DD-PBE0 on HSE06 geometries predicts that the N_O–F_O complex in theta-aluminum(III) oxide (C2/m, #12) (charge +1, spin 1/2, on the O site with 3 Al at a mean 1.83 Å and the O site with 3 Al at a mean 1.79 Å, about C1 symmetry, nucleus: O with 3 Al at 1.73 to 1.90 Å, 2.84 Å from the atom with the most spin) has a ¹⁷O Fermi contact term of -6.50 MHz, a ¹⁷O anisotropic hfi parameter (A∥ − a)/2 of -4.19 MHz, an e²qQ/h for ¹⁷O of 3.65 MHz and a net spin within the atom's Voronoi cell of 0.023 electrons.
hybrid DFT (HSE06) predicts that a Tc-on-Hf substitution in monoclinic hafnium dioxide (charge -2, spin 1/2, about C1 symmetry, nucleus: O with 3 Hf at 2.08 to 2.23 Å and 1 Tc at 2.27 Å, 2.27 Å from the atom with the most spin) has a ¹⁷O Fermi contact term of -8.66 MHz, a ¹⁷O anisotropic hfi parameter (A∥ − a)/2 of -2.51 MHz, an e²qQ/h for ¹⁷O of -1.35 MHz, an electric field gradient asymmetry parameter of 0.55, a net spin within the atom's Voronoi cell of 0.012 electrons and a Ns↑ − Ns↓ in the atom's PAW sphere of 0.001 electrons.
DD-PBE0 on HSE06 geometries predicts that the W_Hf–Al_Zr complex in ordered Hf0.5Zr0.5O2 (Pc, #7) (polar orthorhombic phase, Hf and Zr in alternate (001) planes, charge +2, spin 1/2, about C1 symmetry, nucleus: O with 1 Al at 1.99 Å, 1 Zr at 2.06 Å and 1 Hf at 2.16 Å, 2.35 Å from the atom with the most spin) has a ¹⁷O Fermi contact term of -36.8 MHz, a ¹⁷O anisotropic hfi parameter (A∥ − a)/2 of -33.0 MHz, an e²qQ/h for ¹⁷O of -2.44 MHz and a net spin within the atom's Voronoi cell of 0.199 electrons.
hybrid DFT (HSE06) predicts that Li on Ga's site next to S on O's site in β-Ga2O3 (C2/m) (charge -1, spin 1/2, on the Ga site with 4 O at a mean 1.84 Å and the O site with 3 Ga at a mean 1.91 Å, about Cs symmetry, nucleus: O with 4 Ga at 1.87 to 2.09 Å, 3.03 Å from the atom with the most spin, mean of 2 alike) (remark: this charge is never the stable one) has a ¹⁷O Fermi contact term of -6.59 MHz, a ¹⁷O anisotropic hfi parameter (A∥ − a)/2 of -3.90 MHz, an e²qQ/h for ¹⁷O of -2.57 MHz, an electric field gradient asymmetry parameter of 0.13, a net spin within the atom's Voronoi cell of 0.024 electrons and a Ns↑ − Ns↓ in the atom's PAW sphere of 0.001 electrons.